At the the study of a defect (r²SCAN, against HSE06's band edges, with one trapped carrier's self-interaction removed) level, Na on Ca's site in Ca3Si2O7 [P21/c] shows a mid-gap defect formation energy in the most favourable chemical-potential limit of -0.31 eV.

At the r²SCAN level, the (331) surface of Zn2Ti4N [Fd-3m] shows a surface energy per unit area of 2.18 J m-2.

At the r²SCAN level, the (001) surface of K2UO4 [I4/mmm] shows a surface energy per unit area of 0.23 J m-2.

According to HSE06, Ir2Sr3O9 [R-3c] has a calculated energy band gap of 2.31 eV.

According to r²SCAN+rVV10, Cr2PtO8 [C2/m] has a non-dispersion part of the exfoliation energy of 4.2 meV/Å^2.

According to r²SCAN, the (121) surface of Al5As3Se3 [Pmm2] has a surface energy per unit area of 0.79 J m-2.

According to r²SCAN, sodalite-type WAl6Sr4O16 [I-43m] has a modulus of rigidity (G) of 45 GPa and a Young's modulus E of 116 GPa.

At the the study of adsorption in HSE06+D4 (starting from r²SCAN's structures) level, the (001) surface of CdRe2Ti3 [P4/mmm] shows an adsorption energy E_ads of OH calculated using HSE06 with the D4 dispersion correction of -1.67 eV, an adsorption energy ΔE_Cl calculated with HSE06+D4 of -2.33 eV and an E_ads(Cl) − E_ads(OH) (HSE06+D4) of -0.66 eV.

According to r²SCAN+rVV10, against HSE06's band edges, a substitutional silicon impurity at the tellurium site (Si_Te) in ZnMg3Te4 [P-43m] has an EC − ED of 2.15 eV, an acceptor energy level EA measured from the top of the valence band of 1.43 eV and a depth of the defect's deepest level from the nearer band edge of 1.39 eV.

At the r²SCAN+rVV10 level, WPb2O5 [C2/m] shows a density of 8.28 g/cm3, a decomposition energy ΔEd (compound minus competing phases) of 23 meV/atom and a cohesive energy Ec of 5.49 eV atom⁻¹.

At the r²SCAN level, a neutral missing aluminum atom (V_Al) in AlFeSr2O6 [Fm-3m] shows a net magnetic moment of the vacancy supercell relative to the pristine supercell of 0.89 μ_B.

At the r²SCAN level, the (11-21) surface of Ru2CuO6 [P321] shows a surface energy per unit area of 1.19 J m-2.